compound; space group; functional; average electron effective mass [m_0]
lithium neptunium plutonium bromide (Li2NpPuBr8); P-1; r2SCAN+rVV10; 17.00
C12H11N5O2S; Pc; r2SCAN+rVV10; 7.50
thallium manganese palladium chloride (TlMnPdCl6); P1; r2SCAN+U+rVV10; 4.10
hafnium zirconium cobalt antimonide (HfZrCo2Sb2); Pm; DFT-r2SCAN; 1.40